Computed values

[HSE06] H_i point defect near the interface of a-Al2O3 on a-SiO2, amorphous Al2O3 layer, 3.0 Å away from interface 1, bonded to 1 oxygen when the charge is +1 and to 2 aluminum when it is -1 (remark: one site in one model; a metastable level; includes a wider rearrangement of the stack; the H stays a proton, with its electrons on the stack's own atoms; this method missed its lab check): 0/-1 CTL referenced to the VBM of amorphous Al2O3 = 2.85 eV, CTL (0/-1) depth below the a-Al2O3 CBM = 2.59 eV, 0/-1 CTL referenced to the VBM of amorphous SiO2 = 3.36 eV, CTL (0/-1) depth below the a-SiO2 CBM = 4.11 eV